Computed values

r2SCAN gives Ba₂Fe₃O₇ in I4̄, #82 a calculated bandgap of 2.16 eV.